DFT results

One impact of a neutral 25 eV Ar atom on H/Si(110) with one H atop every surface Si atom (normal incidence aimed 1.30 Å from H and 1.31 Å from Si, the first 1.2 Å above the top and the second at the top, slab at 0 K) was studied in RPBE on r²SCAN geometries (remark: not checked against measurements; one trajectory, not a mean), where its lasting change in total energy on going from the undisturbed target and free incident particle to the relaxed target plus any departed particles at rest equals 3.64 eV.